First-principles data

Calculations on Rh incorporated on the In sublattice in InAlP$_2$ (No. 115) with r²SCAN with HSE06 band edges (remark: less sure for a partly filled d or f shell; a charge may not be stable) yield a (2+/1+) defect level above the top of the valence band of 0.16 eV and a (2+/1+) defect level below the bottom of the conduction band of 2.10 eV. Calculations on Rh on Ga's site in beta-Ga2O3 (C2/m) (charge +2, spin 1, on the Ga site with 6 O at a mean 2.00 Å, about Cs symmetry) with DD-PBE0 on HSE06 geometries yield a summed spin population Σρ(Ga) of 0.00 electrons, a summed spin population Σρ(O) of 0.91 electrons and a summed spin population Σρ(Rh) of 1.09 electrons. Calculations on a shorted capacitor of tetragonal (P4mm) PbZr0.5Ti0.5O3 (001) between VN(001) electrodes (17 cation planes thick, ending in (Zr,Ti)O2, ordered alloy, rock-salt VN strained to fit the film, abrupt single-domain model) with LDA on r²SCAN+rVV10 geometries (remark: not checked against measurements; sensitive to spin; carriers spilled into the film in r2SCAN+rVV10, so barriers and fields reflect a pinned band edge, not the interface) yield an out-of-plane electric field E$_z$ inside the film (negative if antiparallel to P) of -1.9 MV/cm. Calculations on a Ga atom (bonded to 4 O; 3.42 Å from the defect) at an O vacancy holding one H (charge +1; as H on metal; the missing O was bonded to 3 In and 1 Zn; nearest metals In at 1.8 Å, Zn at 2.0 Å, In at 2.2 Å, Ga at 3.5 Å and Zn at 3.7 Å) in amorphous In-Ga-Zn-O (In:Ga:Zn = 2:1:2) with HSE06 on r²SCAN geometries (remark: such values missed their lab check; a learned potential made the glass; includes a lasting rearrangement of the glass) yield a C_Q (e²qQ/h) of ⁷¹Ga of -9.4 MHz.